HSE06 run on Zn4Sc5La (101) (space group P4/mmm, tetragonal), 6.5 Å film finished: density of states within about 0.2 eV of the Fermi level = 0.771 states/eV per atom
rev-vdW-DF2 run on NbZrS3Te (space group Cm, monoclinic) finished: density of states within about 0.4 eV of the Fermi level = 0.542 states/eV per atom
PBEsol run on Ag2MgI4 (space group I-42m, tetragonal) finished: mean electronic relative permittivity = 4.546, long-wavelength refractive index (mean over directions) = 2.132, birefringence (extraordinary less ordinary index) = -0.021
SevenNet-0 (machine-learned potential) run on Pd3Cu3Ag4 (space group Cmmm, orthorhombic) finished: bulk modulus = 121 GPa
r2SCAN+SOC run on In6Pt4Ba (space group P-6m2, hexagonal), neutral Va_{In} (11-fold site), 33-atom cell finished: density of states within about 0.4 eV of the Fermi level = 0.376 states/eV per atom
PBEsol run on ordered Ba0.5Ca0.5S (11-20) (space group P6_3/mmc, hexagonal), 10.4 Å film finished: surface energy = 0.73 J/m²
r2SCAN+rVV10 run on NiPt3Ti4Ge4 (space group R3m, rhombohedral), neutral Va_{Ge} (site 2 of 4), 36-atom cell finished: net spin moment of the cell = 1.998 μB, largest spin moment on one atom = 0.258 μB
r2SCAN run on ordered In0.6Ga0.4N (space group R3m, rhombohedral), S_{N} (site 3 of 5), 6.67% S finished: lattice constant a = 3.441 Å, lattice constant c = 42.38 Å, mean distance from the doped site to its 4 nearest neighbours = 2.436 Å, change in volume per atom = 4.322 %